[r²SCAN] Cu2In2Se3S [#5]: RMS atomic displacement (Cu, a axis, 298 K) = 0.137 Å, rms displacement of Cu along the b axis at 298 K = 0.137 Å, u_rms of Cu along c at 298 K = 0.139 Å, RMS atomic displacement (In, a axis, 298 K) = 0.110 Å, rms displacement of In along the b axis at 298 K = 0.111 Å, u_rms of In along c at 298 K = 0.110 Å
[r2SCAN shifted to the HSE06 gap] Th2Se5 [Pbcn]: direct-transition absorption coefficient α(589 nm) = 36 per μm
[r²SCAN] Ag2TeS3 [#9]: RMS atomic displacement (S, a axis, 298 K) = 0.136 Å, rms displacement of S along the b axis at 298 K = 0.130 Å, u_rms of S along c at 298 K = 0.157 Å
[r2SCAN+SOC] CaFe2Ga2C [P4/mmm]: MAE/V = 0.062 MJ/m³, magneto-crystalline anisotropy energy E_MCA = 0.017 meV per magnetic atom
[r2SCAN+U] FeOsO4 [I41md]: u_rms of Fe along c at 298 K = 0.058 Å, rms thermal displacement of Fe atoms normal to the c axis at 298 K = 0.069 Å, u_rms of Os along c at 298 K = 0.046 Å, rms thermal displacement of Os atoms normal to the c axis at 298 K = 0.050 Å, u_rms of O along c at 298 K = 0.064 Å, rms thermal displacement of O atoms normal to the c axis at 298 K = 0.073 Å
[r²SCAN] Ni3Ir [#44], 193Ir Mössbauer resonance: electric quadrupole splitting at the iridium nucleus = -0.76 mm/s, electric field gradient Vzz at Ir = -4.36 ×10²¹ V/m², EFG asymmetry parameter η at the Ir site = 0.92
[r²SCAN] K2NaIrO4 [#82]: electric field gradient Vzz at Ir = 21.8 ×10²¹ V/m², EFG asymmetry parameter η at the Ir site = 0.00
[HSE06] Ge3TeSe2 [P3m1], F on Se's site, site 1c at 2/3 1/3 0.12 (remark: further charges may be stable): E(1+/1-) - E_VBM = 0.64 eV, E_CBM - E(1+/1-) = 0.06 eV
[HSE06+SOC] YAsTe [#62]: intrinsic σ/τ along the a axis at 300 K = 20 ×10¹⁸ per Ω m s, intrinsic σ/τ along the a axis at 600 K = 20 ×10¹⁸ per Ω m s, intrinsic σ/τ along the a axis at 900 K = 20 ×10¹⁸ per Ω m s
[r2SCAN+rVV10 shifted to the HSE06 gap] K2BaBr6 [#2]: Abbe number Vd = 5.9
[r²SCAN] NaC2O2 [#14], at 300 kelvin: single-grain lattice thermal conductivity κl (a axis, 100 nm grain) = 1.5 W/m-K, κL ∥ b (within one 100 nm grain) = 1.4 W/m-K
[r²SCAN] FeAl2Si2 [C2/m]: C11 = 281 GPa, C12 = 96.9 GPa, C13 = 63.9 GPa, C22 = 205 GPa, C23 = 89.7 GPa, C33 = 262 GPa
[r²SCAN] SnSb3(PO4)4 [Pm]: hole mass along the b-axis = 2.2 m₀, hole effective mass at 17 degrees from the crystallographic a direction = 37 m₀
[HSE06+SOC] Sr2Bi3 [Pnna], holes: Seebeck coefficient (1e+18 cm⁻³ doping, 300 K) = -7 μV K⁻¹, Seebeck coefficient (1e+19 cm⁻³ doping, 300 K) = -7 μV K⁻¹, Seebeck coefficient (1e+20 cm⁻³ doping, 300 K) = -7 μV K⁻¹, Seebeck coefficient (1e+21 cm⁻³ doping, 300 K) = -2 μV K⁻¹
[r2SCAN+rVV10] amorphous Sb46Se54 (remark: a learned potential made the glass; the Young's modulus and mean coordination missed their lab checks): bond length averaged over all bonds = 2.670 Å
[r²SCAN] Zr6IrSe2 [#189]: electric field gradient Vzz at Ir = 30.9 ×10²¹ V/m², EFG asymmetry parameter η at the Ir site = 0.00, Ir quadrupolar coupling constant CQ (absolute value) = 609 MHz, highest Ir NQR frequency = 304 MHz
[r²SCAN] Sc3AuCN [#164]: density of states at the Fermi level with spin-orbit coupling = 0.33 per eV per atom
[GW (G0W0 from r2SCAN)] BiCuZrS4 [Imma]: computed energy band gap = 1.0 eV
[a learned potential] amorphous As17Sb13Se55.3Te14.7 (remark: the network and its density may be an artifact of the potential): average coordination number = 2.392
[r²SCAN] AuZn2 [Cmcm], 197Au Mössbauer spectrum: electric quadrupole splitting at the gold nucleus = -0.66 mm/s, electric field gradient Vzz at Au = -6.19 ×10²¹ V/m², EFG asymmetry parameter η at the Au site = 0.21
[r²SCAN] DyPdIn [#189]: ε′(633 nm) = 0.71
[r2SCAN shifted to the HSE06 gap] CsNpOsO6 [#74]: direct-transition absorption coefficient α(589 nm) = 22 per μm
[r²SCAN] VRh2Ir [#63], 193Ir Mössbauer resonance: electric quadrupole splitting at the iridium nucleus = 1.33 mm/s, electric field gradient Vzz at Ir = 7.51 ×10²¹ V/m², EFG asymmetry parameter η at the Ir site = 0.97
[r2SCAN+SOC] ZrTi4Fe5 [#123]: orbital moment μL of Zr for spins parallel to the c axis = -0.026 μ_B, orbital magnetic moment of zirconium with spins along the a axis = -0.019 μ_B
[HSE06+SOC] Bi2Se3 [#11]: Seebeck coefficient S of the undoped material in its most conductive direction at 300 K = -623 μV K⁻¹, intrinsic thermopower along the second most conductive direction at 300 K = -582 μV K⁻¹
[r2SCAN shifted to the HSE06 gap] Li2AgRuF8 [#65]: n(589 nm) = 1.98
[r2SCAN+rVV10] Rb2LiHgBr5 [#36]: Hg quadrupolar coupling constant CQ (absolute value) = 183 MHz, highest Hg NQR frequency = 94.7 MHz
[r²SCAN] YIrZn2 [Pnma]: electric field gradient Vzz at Ir = 35.0 ×10²¹ V/m², EFG asymmetry parameter η at the Ir site = 0.26, Ir quadrupolar coupling constant CQ (absolute value) = 691 MHz, highest Ir NQR frequency = 349 MHz
[r2SCAN with HSE06 band edges] double perovskite Sr2YTaO6, vacancy on the Y sublattice (V_Y): E_ZPL (electron capture, initial charge -2) = 3.97 eV, reorganization energy for electron capture by the q = -2 defect = 1.50 eV, mean phonon energy of the q → q − 1 electron-capture transition with q = -2 = 48 meV, lower bound on the HR factor for electron capture at charge -2 = 31.5, classical CC-diagram barrier to nonradiative electron trapping by a defect of charge -2 = 1.01 eV, emission peak energy for radiative electron capture in charge state -2 = 2.46 eV
[r2SCAN+U] FePO4·H2O [#15]: 1D u_rms(Fe) at 0 K = 0.041 Å, 1D u_rms(H) at 0 K = 0.125 Å, 1D u_rms(P) at 0 K = 0.040 Å, 1D u_rms(O) at 0 K = 0.059 Å
[r²SCAN] MoNi4Pt3 [#139]: asymptotic Curie temperature = 56 K
[r²SCAN] Ni2TeO6 [#136]: Curie temperature = 287 K, MFA critical temperature Tc = 565 K, width of the magnon spectrum = 583 meV, spin-wave stiffness constant D = 196 meV Å², exchange stiffness = 1.7 pJ/m